Computed values

- CaSrSi (F-43m, no. 216), (110)-oriented surface, 5.2 Å slab: GW (G₀W₀@r2SCAN) calculated band gap 1.2 eV
- SnAg₄Au₄ (I4/mmm, no. 139): HSE calculated band gap 0.0 eV
- Ba3Sr2Ca (Cmmm), (100) surface, 6.6 Å film: optB88-vdW calculated band gap 0.0 eV
- AuRh₂Y₄ (R-3m, no. 166), (10-11)-oriented surface, 12.4 Å slab: HSE calculated band gap 0.0 eV